Computed values

Calculations on Al$_2$ZnSc$_3$ in No. 123 (+3% (110) biaxial strain) with rSCAN yield a density of electronic states g(E) within roughly 0.2 eV on either side of the Fermi level of 0.526 states/eV per atom.